Simulation summary

At the DFT (PBEsol) level, tetragonal Co2GaSn [P4/mmm] (at 9 GPa) (remark: doubtful: the average over energy may be far from the value at the Fermi level itself, and can even change the other way) shows a density of states N(E) averaged over approximately EF ± 0.2 eV of 0.480 states/eV per atom and a spin polarization near EF of 13.53 %. According to r²SCAN+rVV10, Mo6PtAl [Pm-3] (remark: doubtful) has a density of states N(E) averaged over approximately EF ± 0.2 eV of 0.565 states/eV per atom.